Q: What does r2SCAN+D4 give for tungsten oxytetrafluoride (WOF4) (P-1) (anion: F)?
A: The hydrolysis energy (forming HF) is 0.54 eV per H₂O.

Q: What does r2SCAN meta-GGA give for As2Cd2F13Rb3 (C2/m) (anion: F)?
A: The hydrolysis energy (forming HF) is 0.23 eV per H₂O.

Task: estimate the r2SCAN+rVV10 result for trigonal lithium hexafluorozirconate (remark: the crystal is unstable).
Answer: hydrolysis energy (forming HF) 0.77 eV per H₂O